Within DFT-LDA, monoclinic ordered CdGeAs0.5P1.5 (C2) is found to have a formation energy from the elements of -0.08 eV/atom.
Within PET-MAD-S 1.6 (machine-learned potential), tetragonal barium iridium oxide (Ba2IrO4) (I4/mmm) (-1% biaxial strain in the (110) plane) is found to have an atomic volume of 15.1 A^3/atom.
orthorhombic ordered C2Ge1.5Si1.5 (Imm2) was studied in HISS, where its computed energy gap equals 0.00 eV.
rhombohedral V-W compound V2W3 (R-3m) was studied in HSE06 hybrid DFT, where its bulk modulus K equals 278 GPa.
Within r2SCAN+rVV10, monoclinic Ti-Nb-V-Fe compound Ti2NbV2Fe (C2/m) (-1.5% biaxial strain in the (100) plane) is found to have an energy difference ΔE with respect to the unstrained lattice of 5.901 meV/atom and a mean in-plane normal stress in the tension-positive convention of -4.184 GPa.
Within DFT (PBEsol), hexagonal sodium barium phosphide (NaBaP) (P-62m) is found to have a conduction-band effective mass of 0.31 mₑ.
Within DFT-LDA, tetragonal Cd-Hf-Zn compound CdHfZn (I4mm) is found to have an atomic volume of 17.4 A^3/atom.
rhombohedral strontium tin sulfide (Sr4SnS5) (R-3m) was studied in DFT (PBEsol) (remark: without LO-TO splitting), where its maximum zone-center phonon frequency (no LO-TO splitting) equals 275 1/cm.
Within r2SCAN meta-GGA, Pt3Hg2 (P-3m1) (remark: without LO-TO splitting) is found to have a maximum zone-center phonon frequency (no LO-TO splitting) of 163 1/cm.
Within r2SCAN meta-GGA, BaAsO3 (Fm-3m) is found to have a formation energy from the elements of -2.01 eV/atom.
Within TM, hexagonal Ti-Ir-Ni-Al compound Ti3Ir2NiAl3 (P-62m) is found to have an atomic volume of 14.6 A^3/atom.
orthorhombic ordered Ge0.5Sn0.5S0.75Te0.25 (Amm2) was studied in rVV10, where its formation energy from the elements equals -0.34 eV/atom.